tetragonal WZnGa2 in I4/mmm, no. 139 by r2SCAN+rVV10 → heat of formation 0.01 eV/atom